DFT results

HgSe₂S₄ (No. 5)
functional: r2SCAN meta-GGA
remark: the crystal is unstable
energy given off on taking up O2: 3.59 eV per molecule